First-principles data

cubic NbC in Fm-3m, V_Nb–B complex, vacancy creation plus B insertion beside 3 C, B₂H₆ dissociating to supply B and give off H₂, removed Nb at the pure element's chemical potential; PBEsol on rescaled r2SCAN geometries (remark: not checked against measurements; the defect's cell may have distorted, which slightly raises its energy); dissolution energy neglecting zero-point vibrations 4.84 eV; solution energy including r2SCAN zero-point energy 4.52 eV
an extra W atom in hydrogenated amorphous silicon nitride (SiN:H) with 20% H, charge +3, Fermi level at mid-gap, mean over cells' lowest sites; HSE06 on r2SCAN geometries (remark: not checked against measurements; the glass is a bond-switching model; the glass settled further in some cells); solution energy relative to a free W atom -1.39 eV
ScAl in Pm-3m, Ni on Sc's site; PBEsol on r2SCAN geometries (remark: not checked against measurements; may not be converged with the cell's size); solution energy of Ni relative to bulk Ni and bulk Sc 0.36 eV
tetragonal TiTaN₂ in I4₁/amd, Naᵢ, ordered phase of the alloy; PBEsol on r2SCAN geometries (remark: not checked against measurements; it pushes an atom of Ti off its site); dissolution energy of Na, referenced to bulk Na 9.25 eV
interstitial Ru in amorphous MgAl₂O₄, defect charge -1, E_F at mid-gap, mean over cells (lowest-energy site in each); r2SCAN meta-GGA (remark: not checked against measurements; a learned potential made the glass); dissolution energy relative to bulk Ru 5.85 eV; solution energy relative to a free Ru atom -0.42 eV
ZrSi2 in Cmcm, Cd on Zr's site, rich limits set by the pure elements or spontaneous vacancies, ignoring other compounds; optB86b-vdW on r2SCAN geometries (remark: not checked against measurements); Cd impurity formation energy in the Zr-rich limit, referenced to bulk Cd 4.63 eV; Cd impurity formation energy in the Si-rich limit, referenced to bulk Cd 2.62 eV
an extra Rh atom in amorphous CaMgSi2O6, charge -1, Fermi level at mid-gap, mean over cells' lowest sites; r2SCAN+rVV10 on r2SCAN geometries (remark: not checked against measurements; a learned potential made the glass); dissolution energy relative to bulk Rh 3.43 eV; solution energy relative to a free Rh atom -2.36 eV
atomic Co incorporated interstitially in silicon-rich a-SiN:H ([H] = 13 at.%), defect charge +3, E_F at mid-gap, mean over cells (lowest-energy site in each); r2SCAN+rVV10 on r2SCAN geometries (remark: not checked against measurements; the glass is a bond-switching model; charge or spin leaves the guest in some cells; an electronic state is unsure); dissolution energy relative to bulk Co 4.88 eV; solution energy relative to a free Co atom -0.01 eV
interstitial W in amorphous LaAlO₃, defect charge +3, E_F at mid-gap, mean over cells (lowest-energy site in each); HSE06 on r2SCAN geometries (remark: not checked against measurements; a learned potential made the glass); solution energy relative to a free W atom -5.97 eV
hexagonal Ti₅Si₃ in P6₃/mcm, Sb_Ti, most favorable crystallographically distinct site; optB86b-vdW on r2SCAN geometries (remark: not checked against measurements); solution energy of Sb relative to bulk Sb and bulk Ti 2.63 eV
cubic RuTi in Pm-3m, Zn_Ti, chemical potentials bounded by the elemental phases or spontaneous vacancy formation, competing compounds not considered; r2SCAN meta-GGA (remark: not checked against measurements; may not be converged with the cell's size); Zn impurity formation energy in the Ru-rich limit, referenced to bulk Zn -0.72 eV; Zn impurity formation energy in the Ti-rich limit, referenced to bulk Zn 0.97 eV
hexagonal VSi₂ in P6₂22, nitrogen trapped by the vanadium vacancy, nitrogen absorbed from gaseous N₂ at a site bordered by 4 Si, counting the cost of creating the vacancy by moving one V to its elemental phase; r2SCAN meta-GGA (remark: not checked against measurements); dissolution energy neglecting zero-point vibrations 4.32 eV; heat of solution with zero-point correction 4.33 eV
vitreous Zr₂Al₂O₇, one N2 molecule, most stable site in a single supercell, center 1.53 Å from the nearest unperturbed host atom, shortest guest–host distance d(N–O) = 2.24 Å; r2SCAN on r2SCAN+rVV10 geometries (remark: not checked against measurements; a learned potential made the glass; bonds of the glass change; for the intact gas, which may also react with the glass); binding energy of the dissolved species in the host (free gas as zero, negative if bound) 2.16 eV
TiAl3 in I4/mmm, Cd on Ti's site; r2SCAN meta-GGA (remark: not checked against measurements); solution energy of Cd relative to bulk Cd and bulk Ti 2.94 eV
hexagonal HfB₂ in P6/mmm, Si_Hf, chemical potentials bounded by the elemental phases or spontaneous vacancy formation, competing compounds not considered; PBEsol on r2SCAN geometries (remark: not checked against measurements; may not be converged with the cell's size); Si impurity formation energy in the Hf-rich limit, referenced to bulk Si 6.10 eV; Si impurity formation energy in the B-rich limit, referenced to bulk Si 2.86 eV
interstitial Mo in amorphous Sc₂O₃, defect charge +5, E_F at mid-gap, mean over cells (lowest-energy site in each); DD-PBE0 on r2SCAN geometries (remark: not checked against measurements; a learned potential made the glass); solution energy relative to a free Mo atom -6.07 eV
orthorhombic RhSi in Pnma, Ti_Rh; optB86b-vdW on r2SCAN geometries (remark: not checked against measurements); solution energy of Ti relative to bulk Ti and bulk Rh 0.94 eV
hexagonal TaN in P-62m, V_N–I complex, I with 5 Ta and 6 N neighbors, including N vacancy formation, chemical potentials from gaseous I2 for I and the pure element for N; RPBE on rescaled r2SCAN geometries (remark: not checked against measurements; the small cell strains the trapped impurity, raising its energy); dissolution energy neglecting zero-point vibrations 12.02 eV; solution energy including r2SCAN zero-point energy 12.06 eV
orthorhombic Ni₂Si in Pnma, Rh_Ni, most stable of the symmetry-inequivalent sites, chemical-potential limits from the pure elements or the onset of spontaneous vacancies, other compounds neglected; PBEsol on r2SCAN geometries (remark: not checked against measurements); Rh impurity formation energy in the Ni-rich limit, referenced to bulk Rh -0.26 eV; Rh impurity formation energy in the Si-rich limit, referenced to bulk Rh -1.19 eV
hexagonal Ti₂AlC in P6₃/mmc, Rhᵢ; PBEsol on r2SCAN geometries (remark: not checked against measurements); dissolution energy of Rh, referenced to bulk Rh -0.10 eV
tetragonal Ti₂N in P4₂/mnm, Ir_N, chemical potentials bounded by the elemental phases or spontaneous vacancy formation, competing compounds not considered; r2SCAN meta-GGA (remark: not checked against measurements); Ir impurity formation energy in the Ti-rich limit, referenced to bulk Ir 2.37 eV; Ir impurity formation energy in the N-rich limit, referenced to bulk Ir 6.77 eV
TaB2 in P6/mmm, interstitial Nb; PBEsol on r2SCAN geometries (remark: not checked against measurements; it pushes an atom of Ta off its site); dissolution energy of Nb, referenced to bulk Nb 11.50 eV
tetragonal Ti₂CN in I4₁/amd, Pd_N, ordered phase of the alloy; r2SCAN meta-GGA (remark: not checked against measurements); Pd impurity formation energy, referenced to bulk Pd and N₂ 6.58 eV
vitreous InGaZnO₄, one N2 molecule, most stable site in a single supercell, center 1.2 Å from the nearest unperturbed host atom, shortest guest–host distance d(N–O) = 2.57 Å; rev-vdW-DF2 on r2SCAN+rVV10 geometries (remark: not checked against measurements; a learned potential made the glass; bonds of the glass change); binding energy of the dissolved species in the host (free gas as zero, negative if bound) 1.33 eV